Simulation summary

* Ag4ZnCdAl2Te8 (C2): HSE06 (remark: doubtful: it includes the strain energy of another functional's geometry) ΔH_mix relative to Ag2ZnAlTe4 (I-4) and Ag2CdAlTe4 (I-4) 1.042 meV per atom